compound; case; method; remark; result
a-SiO2 (4.1 OH/nm²); "reaction O-H* + MoO2Cl2 → O-MoO2Cl* + HCl at a full inhibitor layer of (3-aminopropyl)triethoxysilane (bound by APTES + H* → SiC7H18NO2* + C2H6O; 1.4 per nm²), 1.45 nm² supercell"; r²SCAN+rVV10; "not checked against measurements; one patch of a glass that a learned potential made; the slab has a lower form"; adsorbed-product state energy with respect to the isolated reactants -0.04 eV
a-InGaZnO4; "O atom (neighbours Zn at 1.85 Å (which has 3 O), Ga at 1.92 Å (4 O), Zn at 2.14 Å (4 O), In at 2.41 Å (6 O); 1.92 Å from the defect) at an O vacancy (charge +2; the missing O was bonded to 1 Ga and 2 Zn; nearest metals Zn at 2.0 Å, Zn at 2.0 Å, Ga at 2.6 Å, Ga at 2.9 Å and In at 3.7 Å), convolved with a 1 eV broadening function, energies calibrated on the observed peak of ZnO"; r²SCAN with half a core hole; "such values missed their lab check; a learned potential made the glass; includes a lasting rearrangement of the glass"; "O K-edge absorption onset at a cross section of 0.25 Mb 531.92 eV; O K-edge absorption centroid position in the 528–548 eV window 539.06 eV; oxygen K-edge absorption peak energy (1st of 3 peaks) 533.5 eV; absorption peak position E_peak at the O K edge (peak 2 of 3) 538.5 eV; O K-edge photoabsorption peak location (no. 3 of 3) 543.2 eV"
β-Si3N4(0001) surface with 6.0 NH2/nm² and 6.0 NH/nm²; "reaction N-SiH(NMe2)2* + H → N-SiH(NMe2)(NMeCH2)* + H2 (hydrogen abstraction by a radical; following N-H* + SiH(NMe2)3 → N-SiH(NMe2)2* + HNMe2; the grafted Si is bonded to one NH of the surface), 1.50 nm² surface cell"; RPBE//r²SCAN+rVV10; not checked against measurements; "Ea (relative to the adsorbed state) -0.02 eV; TS energy vs. separated reactants -0.02 eV; barrier for the back reaction of the adsorbed products 0.61 eV; overall reaction barrier, maximum energy rise from any state to a subsequent state, including product desorption 0.01 eV"
SiCl4 on fluorinated monoclinic HfO2(001) with F_br at 7.6 nm⁻²; undissociated, 0.95 molecules/nm²; RPA@PBEsol//r²SCAN+rVV10; "not checked against measurements; one of several forms of this termination; the surface is metastable, as it has a lower form; at best metastable, as a reacted form is lower in r2SCAN+rVV10"; Ead (negative values indicate attraction to the surface) -0.41 eV